Computed values

| Compound | System | Theory | Remark | Principal ²⁷Al hyperfine value (smallest in size) [MHz] | Principal ²⁷Al hyperfine value (middle in size) [MHz] | Principal ²⁷Al hyperfine value (largest in size) [MHz] |
|---|---|---|---|---|---|---|
| corundum (Al₂O₃) | Si_Al-Oᵢ pair, charge 0, spin 1/2, about C1 symmetry, nucleus: Al with 6 O at 1.83 to 2.03 Å, 1.85 Å from the atom with the most spin | HSE06 | this charge is never the stable one; the isotropic part lacks core polarization | -11.8 | -13.8 | -14.4 |